DFT results

crystal  space group  case  method  remark  result
free-standing HfO2 slab (parent phase: polar orthorhombic Pca21, orientation: (011), cation layers: 8)  -  polar axis along c, under -3% biaxial strain, 1 OH⁻ adsorbed on the positive surface and 1 H⁺ on the negative surface per 35 Å² cell  r2SCAN+rVV10  not checked against measurements; it may have no barrier to the lower form; only metastable  mean cation Bader charge in cation layer 7 (counted from the polarization's positive face) 2.66 e; mean cation Bader charge in cation layer 8 (counted from the polarization's positive face) 2.61 e
amorphous Ga-Zn oxide (Ga:Zn = 2:1)  -  O atom (bonded to 1 Ga and 2 Zn; 3.65 Å from the defect) at interstitial H (charge -1; as a hydroxyl; nearest metals Ga at 2.4 Å, Ga at 2.4 Å, Ga at 2.5 Å, Ga at 2.5 Å and Ga at 2.6 Å)  HSE06 on r2SCAN geometries  such values missed their lab check; a learned potential made the glass; metals trap two of the electrons, and in HSE06 such forms are almost never as stable as charge +1  quadrupole coupling C_Q of ¹⁷O 5.55 MHz
β-Ga2O3  C2/m  pair made of O-site F and a vacancy on the Ga sublattice, charge -1, spin 1/2, on the Ga site with 4 O at a mean 1.84 Å and the O site with 3 Ga at a mean 1.91 Å, about Cs symmetry, nucleus: Ga with 4 O at 1.82 to 1.86 Å, 4.28 Å from the atom with the most spin  HSE  -  quadrupole coupling eQVzz/h of ⁶⁹Ga 15.8 MHz; field-gradient asymmetry η 0.74; net spin on the atom (in its Voronoi cell) 0.000 electrons
tetragonal (P42/nmc) Hf0.5Zr0.5O2 with La on 12.5% of the cation sites, Ge on 6.25% of the cation sites and compensating vacancies on 3.12% of the O sites  -  stress-free, one quasi-random Hf13Zr13La4Ge2O62 cell  r2SCAN+rVV10  the tetragonal cell is distorted, and is tetragonal only on average  effective coordination number of Ge 4.3; mean bond length of Ge 1.816 Å; effective coordination number of O 3.0; mean bond length of O 2.112 Å
the gas-phase dissociative electron attachment e⁻ + TeCl(NEtMe) → TeCl + NEtMe⁻  -  -  ωB97M-V//ωB97X-D3(BJ)  not checked against measurements  thermochemical threshold energy at 0 K 1.33 eV
clean (111) surface of copper in comparison with amorphous SiO2 bearing 4.1 OH per square nanometer  -  initial uptake of methoxo(methyl)bis(methylcyclopentadienyl)hafnium after the inhibitor 3-hexyne (100 Pa; a full layer wherever it stays), at 10 Pa precursor  transition-state theory on optB88-vdW//r2SCAN+rVV10 (no better than guessing on published processes)  r2SCAN+rVV10 missed its lab check on sticking probabilities; first steps on ideal surfaces, not a film's selectivity; one patch of a glass that a learned potential made; the limits are for a further step that takes 1 s or no time; the reference surface relaxed to a lower form; the slab has a lower form; this approach missed its lab check on selectivity; uptake on Cu(111) is rough  lower limit of log10 of the uptake rate on Cu(111) over that on SiO2 (150 °C) -10.3; lower limit of log10 of the uptake rate on Cu(111) over that on SiO2 (250 °C) -9.7; lower limit of log10 of the uptake rate on Cu(111) over that on SiO2 (350 °C) -9.2; upper limit of log10 of the uptake rate on Cu(111) over that on SiO2 (150 °C) -2.1; upper limit of log10 of the uptake rate on Cu(111) over that on SiO2 (250 °C) -3.1; upper limit of log10 of the uptake rate on Cu(111) over that on SiO2 (350 °C) -3.6
perovskite (SrTiO3)_4 containing 1 substitutional Ba at Sr positions  -  (001) film clamped to the lattice of SrMoO3, space group Pm, pseudocubic axes a ≤ b, single domain at 0 K and fixed strain  DFT-LDA  the same calculation in r2SCAN+rVV10 missed its lab check; for one orientation of the dopants; the cell is polar, so this may be a frozen ferroelectric's response; omits the quantum motion that keeps real SrTiO3 non-polar  permittivity between fields of ±1 MV/cm (normal to the film) 141; polarization induced by 1 MV/cm (normal to the film) 12.39 μC/cm²; energy density stored at 1 MV/cm (normal to the film) 5.63 J/cm³
Zn at the fcc Cu Σ13 (320)[001] symmetric tilt boundary  -  area per solute atom of 0.69 nm²  r²SCAN  only its sign was checked against measurements  Rice-Wang change in the work of separation per solute atom (negative if embrittling) (solute at its most stable site on either fracture surface) -0.14 eV; change in the work of separation per area (solute at its most stable site on either fracture surface) -0.03 J/m²
zinc-blende SiC  -  C-site Se, 1E20 defects/cc, defect charge +2, free-carrier scattering off  r2SCAN + T-matrix and Boltzmann transport  this method missed its lab check on dopants that give free carriers; the defect's scattering is probably a little low  mean phonon-defect scattering rate from the force-constant change alone (2 THz) 0.042 ns⁻¹; mean phonon-defect scattering rate from the force-constant change alone (3 THz) 0.25 ns⁻¹; mean phonon-defect scattering rate from the force-constant change alone (4 THz) 0.99 ns⁻¹; mean phonon-defect scattering rate from the force-constant change alone (6 THz) 8.7 ns⁻¹; mean phonon-defect scattering rate from the force-constant change alone (8 THz) 90 ns⁻¹; mean phonon-defect scattering rate from the force-constant change alone (12 THz) 64 ns⁻¹
amorphous 5:1:3 indium-gallium-zinc oxide  -  Ga atom (bonded to 4 O; 2.67 Å from the defect) at an O vacancy (charge +2; the missing O was bonded to 1 Ga and 2 Zn; nearest metals Zn at 2.4 Å, Zn at 2.5 Å, Ga at 2.7 Å, In at 2.9 Å and Ga at 3.4 Å)  HSE06 on r2SCAN geometries  such values missed their lab check; a learned potential made the glass  quadrupole coupling C_Q of ⁷¹Ga 14.2 MHz
Lu-Ni-Ga compound Lu3NiGa5  P-62m  geometry optimized at the r²SCAN level  r²SCAN  -  ballistic conductance per area (across the (0001) plane) 0.263 ×10¹⁵ S/m²; ballistic conductance per area (across the (10-10) plane) 0.251 ×10¹⁵ S/m²; ballistic conductance per area (across the (11-20) plane) 0.245 ×10¹⁵ S/m²; ballistic conductance per area (across the (10-11) plane) 0.277 ×10¹⁵ S/m²
TaN  P-6m2  WC-type structure, in tension along [10-10], other stresses relaxed  r²SCAN  -  Young's modulus (at small strain) 595 GPa
aqueous-phase scission of the silicon–nitrogen bond in Si(NH2)3-NHBH2 (a molecular model for SiBN) by the F⁻ ion  -  3 extra explicit H2O, [etchant] = 1 M, associative pathway  ωB97M-V/C-PCM//B3LYP-D4  this method missed its lab check  Gibbs energy of the reactant complex relative to the separated reactants (25 °C) 34.1 kJ/mol; Gibbs energy of the first transition state relative to the separated reactants (Si-F forms, 25 °C) 69.7 kJ/mol; Gibbs energy of the intermediate relative to the separated reactants (adduct, 25 °C) 38.9 kJ/mol; Gibbs energy of the second transition state relative to the separated reactants (Si-N breaks and H transfer, 25 °C) 120.9 kJ/mol; Gibbs energy of the product complex relative to the separated reactants (25 °C) -11.0 kJ/mol
clean (110) surface of RuAl  -  C atom (in C6H15O3Si; bonded to 3 H and C; one of 3 alike) of reacted Si(OEt)4 (split into C6H15O3Si (on Al and Ru) and C2H5O (on Al and Ru)), adsorbate coverage of 1.00 per nm²  r2SCAN on r2SCAN+rVV10 geometries  other products may be lower  Bader charge of C (ground state) 0.02 e; Bader charge of C (with the core hole, counting its charge) -1.10 e; adsorbate's gain of Bader electrons with the core hole (which overstates the charge transfer) 0.50; range of the initial-state C 1s shifts over the like atoms (highest less lowest) 0.36 eV
rutile-type TiO2 with 1 In on the Ti sublattice and 1 Cl on the O sublattice per 8-formula-unit cell  -  lowest in energy of the arrangements tried, relaxed to σij = 0, Cm space group  r2SCAN+rVV10  not checked against measurements  effective coordination number of In 6; largest displacement of In from its ideal site 0.04 Å; largest displacement of O from its ideal site 0.23 Å; largest displacement of Cl from its ideal site 0.08 Å
amorphous 2:1:2 indium-gallium-zinc oxide  -  O atom (bonded to 1 In, 1 Ga and 1 Zn; to 1 In, 1 Ga and 2 Zn without the defect; 3.30 Å from the defect) at interstitial H (charge +1; as a hydroxyl; nearest metals In at 2.5 Å, Ga at 2.7 Å, In at 2.7 Å, In at 2.9 Å and Ga at 2.9 Å)  LAK on r2SCAN geometries  such values missed their lab check; a learned potential made the glass  quadrupole coupling C_Q of ¹⁷O 4.65 MHz
CH3CHC(a) → CH2CHC(a) + H(a) on the Ru(10-15) facet  -  -  rev-vdW-DF2  this method missed its lab check  activation barrier from the adsorbed reactant 0.08 eV
aqueous conversion of [Si(C3H2O4)2(OH)(H2O)]⁻ (octahedral, singlet, ligand bound by 4 carboxyl O) to [Si(C3H2O4)2(OH)]⁻ (trigonal bipyramidal, singlet, ligand bound by 4 carboxyl O)  -  balanced by liquid water; ligand, in any protonation state: malonate  LC-ωPBE-D3(BJ)/SMD//B3LYP-D4 with no outer waters  not checked against measurements  standard Gibbs energy change at 25 °C -10.3 kJ/mol
gaseous Ti(NHtBu)(NMe2)3  -  -  PBE0-D3(BJ)  -  shortest Ti-N distance (centre to ligand) 1.892 Å; longest Ti-N distance (centre to ligand) 1.915 Å; intrinsic atomic orbital charge on the central Ti 1.33 e; Bader charge on the central Ti 2.12 e
Si  Fd-3m  O interstitial at the 30° Shockley partial dislocation, Burgers vector 1/6⟨112⟩, line along ⟨110⟩, glide plane (111), core structure: glide set, with its core atoms paired along the line, one defect per 15.4 Å of line  HSE06 on r2SCAN geometries  the same calculation in r2SCAN missed its lab check  binding energy to the dislocation (positive if they attract, Fermi level 0.16 eV above the valence band) 0.93 eV; binding energy to the dislocation (positive if they attract, Fermi level 1.11 eV above the valence band) 0.93 eV
α-cristobalite SiO2(101) slab with single (Q3) silanols at a coverage of 4.9 nm⁻²  -  C atom (in C4H12NO3Si; bonded to 2 H, O and Si) of the adsorbed product of the step O-SiMe2(NMe2)* + O3 → O-SiMe(NMe2)(CH2-OOOH)* (earlier: SiMe2(NMe2)2 binds at O-H and loses NMe2 as HNMe2), adsorbate coverage of 0.61 per nm²  PBEsol ΔSCF on r2SCAN+rVV10 geometries  not checked against measurements; the product may have lower forms  core-level C 1s binding-energy shift (relative to C bonded to 3 H and Si in gaseous SiMe2(NMe2)2) 1.92 eV
short-circuited Cu/o-Hf0.5Zr0.5O2/Cu heterostructure (polar Pca2_1 phase, all layers (001)-oriented)  -  tFE = 8 cation layers, ordered alloy, Cu (FCC) strained to match the FE, single domain, abrupt metal/FE interfaces, P = 0 for cubic fluorite  LDA on r2SCAN+rVV10 geometries  not checked against measurements  out-of-plane electric field in the film (negative if it opposes the polarization) 0.2 MV/cm
(100)-oriented β-ZrF4 surface  -  reaction Zr* + 4 F* + 3 Sn(acac)2(g) → Zr vacancy + ZrF(acac)3(g) + 3 SnF(acac)(g) at a top Zr atom (originally bonded to 6 F), surface unit cell of 1.54 nm²  HSE06-D3(BJ)//r2SCAN+rVV10  r2SCAN+rVV10 missed its lab check on which materials etch  overall reaction energy per atom removed 2.27 eV
zinc-blende Si0.5Ge0.5  -  diffusion of interstitial Zn, an ordered alloy, path: the lowest for long-range travel, charge +2  r²SCAN  a rival form or path lies close; not checked against measurements  migration barrier at a hydrostatic volume change of -1.5% 0.348 eV; migration barrier at a hydrostatic volume change of +1.5% 0.291 eV; migration barrier at -2% biaxial strain in the (001) plane in the most favourable orientation 0.376 eV; migration barrier at +2% biaxial strain in the (001) plane in the most favourable orientation 0.277 eV; migration barrier at -1% strain under uniaxial stress along [110] in the most favourable orientation 0.326 eV; migration barrier at +1% strain under uniaxial stress along [110] in the most favourable orientation 0.303 eV
two-atom system of uncharged Li and Sc in free space  -  zero of energy at infinitely separated atoms, lowest electronic state obtained  scalar-relativistic ωB97M-V  not checked against measurements  interaction energy (0.7 Å apart) 75.91 eV; interaction energy (0.8 Å apart) 50.16 eV; interaction energy (0.9 Å apart) 32.82 eV; interaction energy (1 Å apart) 21.33 eV; interaction energy (1.1 Å apart) 13.92 eV; interaction energy (1.2 Å apart) 9.235 eV
rutile (TiO2)  -  pair made of a vacancy on the O sublattice and a vacancy on the Ti sublattice, charge -1, spin 1/2, about C1 symmetry, nucleus: O with 3 Ti at 1.95 to 1.98 Å, 2.45 Å from the atom with the most spin  HSE  this charge is never the stable one  isotropic ¹⁷O hyperfine coupling a -23.1 MHz; axial ¹⁷O hyperfine coupling b (A∥ = a + 2b) -17.7 MHz; quadrupole coupling eQVzz/h of ¹⁷O 1.65 MHz; field-gradient asymmetry η 0.73; net spin on the atom (in its Voronoi cell) 0.103 electrons; net s spin on the atom (in its PAW sphere) 0.004 electrons
gas-phase protolysis Ni(CH2CHCH2)Cp + CH3OH → Ni(CH3O)Cp + CH3CHCH2  -  -  ωB97M-V//ωB97X-D3(BJ)  this method missed its lab check on activation energies  activation enthalpy at 298 K (from separated reactants, triplet path) 59.8 kJ/mol
polar orthorhombic (space group No. 29) Hf0.5Zr0.5O2 co-substituted with Gd (6.25% of cation sites) and Ce (3.12% of cation sites) plus compensating O-site vacancies (1.56% of O sites)  -  unstressed, disorder represented by a single Zr15Hf14Gd2CeO63 quasirandom cell  r²SCAN  not checked against measurements  lattice constant a 5.289 Å; lattice constant b 5.086 Å; lattice constant c 5.123 Å
(2×2) phase of fcc-site O on Ir(111) at 1/4 ML coverage  -  C atom (in CO; bonded to O, and to Ir of the surface; one of 2 alike) of reacted W(CO)6 (split into C4O4W (on Ir and O) and 2 × CO (on Ir)), adsorbate coverage of 0.98 per nm²  r2SCAN+rVV10  other products may be lower  bond length C-O 1.15 Å; bond length C-Ir (to the surface) 1.84 Å; height above the adsorbate-free surface's top heavy atom 0.8 Å
(0001)-oriented β-Si3N4 with 6.0 NH2 and 6.0 NH surface species per nm²  -  band of the Si-N stretch of NH2 bonded to Si (mixed with the motion of the slab's own bonds; one mode per cell) at the reacting site before the step N-H* + SiH2I2 → N-SiH2I* + HI, 1.5 nm² supercell  r2SCAN+rVV10  such values missed their lab check in r2SCAN+rVV10  harmonic wavenumber 839 cm-1; harmonic wavenumber with D in place of H 798 cm-1
2H-WSe2  -  W-site Ga  DD-RSH-CAM  this method missed its lab check  highest stable charge 0.00 e; lowest stable charge -2 e
TiN(111) having a complete layer of O at the next N positions with H on one O in three, as against amorphous HfO2 with 6.7 OH/nm²  -  initial uptake of tetrakis(dimethylamido)hafnium after the inhibitor (dimethylamino)trimethylsilane (100 Pa; a full layer wherever it stays), at 10 Pa precursor  transition-state theory on optB88-vdW//r2SCAN+rVV10 (no better than guessing on published processes)  r2SCAN+rVV10 missed its lab check on sticking probabilities; first steps on ideal surfaces, not a film's selectivity; one patch of a glass that a learned potential made; the limits are for a further step that takes 1 s or no time; this approach missed its lab check on selectivity; uptake on HfO2 is rough; uptake on oxidised TiN is rough  lower limit of log10 of the uptake rate on oxidised TiN over that on HfO2 (150 °C) 1.2; lower limit of log10 of the uptake rate on oxidised TiN over that on HfO2 (250 °C) 3.1; upper limit of log10 of the uptake rate on oxidised TiN over that on HfO2 (150 °C) 14.2; upper limit of log10 of the uptake rate on oxidised TiN over that on HfO2 (250 °C) 13.4